| Crystal | Symmetry | System | Method | Remark | Effective mass of electrons [m_0] | experiment |
|---|---|---|---|---|---|---|
| zincblende SiC | - | +1% biaxial strain parallel to (110) | SCAN | - | 0.29 | unstrained SiC (zincblende, F-43m): electron mass 0.31 m_e |
| ilmenite-type MgSnO<sub>3</sub> | R-3, No. 148 | - | DFT (LDA) | - | 0.29 | - |
| rhombohedral CaCN<sub>2</sub> | R-3m, No. 166 | - | DFT-r2SCAN | - | 0.59 | - |
| HfSiC2 | R3m | - | GLLB-SC | doubtful | 0.52 | - |
| orthorhombic BaCl2 | Pnma | - | SCAN | - | 0.68 | - |
| InB3N4 | P-43m | +1.5% biaxial strain in the (001) plane | PBEsol+D3 | - | 0.95 | - |
| B1 PbSe | - | - | DFT-r2SCAN | - | 0.15 | electron mass 0.07 m_e (300 K) |
| alpha-LiAlO2 | R-3m | +1.6% biaxial strain in the (11-20) plane, other dimensions held | DFT-r2SCAN | - | 0.51 | - |
| LiZnP | F-43m | at 4 GPa | DFT-PBEsol | - | 0.31 | - |
| CuAu-ordered GaAlN<sub>2</sub> | P-4m2, No. 115 | +2.4% biaxial strain parallel to (001) | DFT-PBEsol | - | 0.25 | - |
| fluorite CaF<sub>2</sub> | - | -1.5% biaxial strain in (001), no Poisson relaxation | DFT-PBEsol | - | 0.55 | - |
| rocksalt SrO | - | -0.5% biaxial strain parallel to (111) | GLLB-SC | - | 0.57 | unstrained SrO (Fm-3m): electron mass 0.77 m_e (polaron, Hall mobility) |
| monoclinic MgZn<sub>3</sub>Se<sub>4</sub> | Cm, No. 8 | - | PBE+D3 | - | 0.12 | - |
| trigonal YAlN<sub>2</sub> | P3m1, No. 156 | -1% biaxial strain parallel to (0001) | DFT-PBEsol | - | 0.26 | - |
| wurtzite ZnTe | - | - | DFT (LDA) | - | 0.08 | ZnTe (F-43m): electron mass 0.12 m_e (weighted average over directions) |
| tetragonal SnSiO<sub>4</sub> | I-4, No. 82 | - | mBJ | - | 0.86 | - |